DFT results

Calculations on Hf₂NbVN₂ in Pm with SevenNet-l3i5 (machine-learned potential) yield a volume of 14 Å^3/atom.
Calculations on SnHgBe₂Te₄ in P3m1 with DFT-PBEsol yield a volume of 29 Å^3/atom.